First-principles data

At the r²SCAN level, a La-on-Sc substitution in HfPd6Sc in P63/mmc (1 in 4) shows a length of lattice vector a of 5.658 Å, a unit-cell parameter c of 9.283 Å, an average distance from the impurity site to the 12 nearest atoms of 2.887 Å and a change in cell volume per atom of 2.121 %.

At the HSE level, neutral interstitial C in Ba2CuPtSb2 in P-6m2 (24-atom cell) shows a near-Fermi-level density of states (DOS, window half-width ≈ 0.4 eV) of 0.249 states/eV per atom.

According to GGA-PBEsol, the ordered CdS0.4Te0.6(100) surface in Imm2 (6.6 Å film) has an electron affinity χ of 3.90 eV.

At the rev-vdW-DF2 level, the Sn2SrZn2(100) surface in P21/m (4.7 Å film) shows a near-Fermi-level density of states (DOS, window half-width ≈ 0.2 eV) of 0.491 states/eV per atom.